DFT results

Q: What does GGA-PBE give for antiperovskite Mn3AgN (Pm-3m)?
A: The ρ_calc is 7.408 g/cm3, the mean distance to the closest neighbouring atom is 2.169 Å and the Ag–neighbour distance averaged over the 12 closest atoms is 2.832 Å.

Task: estimate the GGA-PBEsol result for BiAgCs2I4Br2 (I4/mmm, tetragonal).
Answer: ρ_calc 5.194 g/cm3, mean distance to the closest neighbouring atom 3.102 Å, lattice parameter a 8.427 Å, lattice parameter c 11.26 Å, Br–neighbour distance averaged over the 2 closest atoms 2.814 Å and I–neighbour distance averaged over the 2 closest atoms 2.979 Å

Task: estimate the GGA-PBEsol result for BaSrHfTiO6 (I-4).
Answer: ρ_calc 6.947 g/cm3, mean distance to the closest neighbouring atom 2.135 Å, lattice parameter a 5.691 Å, lattice parameter c 8.078 Å, Hf–neighbour distance averaged over the 6 closest atoms 2.067 Å and Ti–neighbour distance averaged over the 6 closest atoms 1.970 Å

Task: estimate the GGA-PBE result for HfCd2GeO6 (R3, rhombohedral).
Answer: ρ_calc 8.030 g/cm3, mean distance to the closest neighbouring atom 2.007 Å, lattice parameter a 5.457 Å, lattice parameter c 13.76 Å and Cd–neighbour distance averaged over the 3 closest atoms 2.239 Å

Q: What does GGA-PBEsol give for SnSi2O6 (C222, orthorhombic)?
A: The ρ_calc is 3.058 g/cm3, the mean distance to the closest neighbouring atom is 1.661 Å, the lattice parameter a is 5.240 Å, the lattice parameter b is 9.542 Å, the lattice parameter c is 5.883 Å and the Si–neighbour distance averaged over the 4 closest atoms is 1.628 Å.

Task: estimate the GGA-PBE result for Zn3MgO4 (Cm, monoclinic).
Answer: ρ_calc 4.801 g/cm3, mean distance to the closest neighbouring atom 1.991 Å, lattice parameter a 10.54 Å, lattice parameter b 6.568 Å, lattice parameter c 7.744 Å and lattice parameter β (conventional cell) 132.7 °

Q: What does GGA-PBE give for SnGe7 (P-43m, cubic)?
A: The ρ_calc is 5.120 g/cm3, the mean distance to the closest neighbouring atom is 2.534 Å, the lattice parameter a is 5.881 Å, the Sn–neighbour distance averaged over the 4 closest atoms is 2.631 Å and the Ge–neighbour distance averaged over the 4 closest atoms is 2.536 Å.

Task: estimate the GGA-PBE result for Lu4SeS3 (Pm-3m).
Answer: ρ_calc 8.968 g/cm3, mean distance to the closest neighbouring atom 2.726 Å, lattice parameter a 5.452 Å, S–neighbour distance averaged over the 6 closest atoms 2.726 Å and Se–neighbour distance averaged over the 6 closest atoms 2.726 Å

Task: estimate the GGA-PBEsol result for InAlGa2O6 (R3, rhombohedral).
Answer: ρ_calc 6.239 g/cm3, mean distance to the closest neighbouring atom 1.930 Å, lattice parameter a 5.063 Å, lattice parameter c 13.57 Å, Al–neighbour distance averaged over the 6 closest atoms 1.929 Å and In–neighbour distance averaged over the 6 closest atoms 2.180 Å

Task: estimate the GGA-PBE result for BiAl3V3Sb2 (C2, monoclinic).
Answer: ρ_calc 7.170 g/cm3, mean distance to the closest neighbouring atom 2.762 Å, lattice parameter a 5.087 Å, lattice parameter b 8.781 Å, lattice parameter c 7.117 Å and lattice parameter β (conventional cell) 90.19 °

Task: estimate the GGA-PBE result for Na3KSe2 (C2/m, monoclinic).
Answer: ρ_calc 2.439 g/cm3, mean distance to the closest neighbouring atom 2.935 Å, lattice parameter a 17.54 Å, lattice parameter b 4.608 Å, lattice parameter c 10.58 Å and lattice parameter β (conventional cell) 122.1 °

Q: What does GGA-PBEsol give for GaAlPAs (Pmc2_1, orthorhombic)?
A: The ρ_calc is 3.912 g/cm3, the mean distance to the closest neighbouring atom is 2.386 Å, the lattice parameter a is 3.923 Å, the lattice parameter b is 6.790 Å, the lattice parameter c is 6.458 Å and the Al–neighbour distance averaged over the 4 closest atoms is 2.405 Å.